First-principles data

Task: estimate the r²SCAN with spin-orbit coupling in second variation result for WCrF6 (space group R-3).
Answer: orbital magnetic moment of the most magnetic atom (r2SCAN) -0.014 Bohr magnetons

Task: estimate the r²SCAN with spin-orbit coupling in second variation result for Bi3Mn4Sb (space group P-6m2).
Answer: orbital magnetic moment of the most magnetic atom (r2SCAN) 0.048 Bohr magnetons

Q: What does r²SCAN with spin-orbit coupling in second variation give for KCrCl2 (space group I4/mcm)?
A: The orbital magnetic moment of the most magnetic atom (r2SCAN) is -0.007 Bohr magnetons.

Task: estimate the r²SCAN with spin-orbit coupling in second variation result for Fe3MnW2 (space group P63/mmc).
Answer: orbital magnetic moment of the most magnetic atom (r2SCAN) 0.008 Bohr magnetons

Q: What does r²SCAN with spin-orbit coupling in second variation give for Pb2MnI6 (space group R-3m)?
A: The orbital magnetic moment of the most magnetic atom (r2SCAN) is 0.014 Bohr magnetons.

Q: What does r²SCAN with spin-orbit coupling in second variation give for ReRb2Br6 (space group P-3m1)?
A: The orbital magnetic moment of the most magnetic atom (r2SCAN) is -0.103 Bohr magnetons.

Task: estimate the r²SCAN with spin-orbit coupling in second variation result for LaMnRuO6 (space group P312).
Answer: orbital magnetic moment of the most magnetic atom (r2SCAN) -0.017 Bohr magnetons

Task: estimate the r²SCAN with spin-orbit coupling in second variation result for CrF3 (space group R-3).
Answer: orbital magnetic moment of the most magnetic atom (r2SCAN) -0.027 Bohr magnetons